IrYLa₂O₇ in Ama2 / r²SCAN (remark: doubtful: the cell and its end members may not have kept one structure) / E_mix (ref. La₃IrO₇ and Y₃IrO₇, both Cmcm): -8.745 meV per atom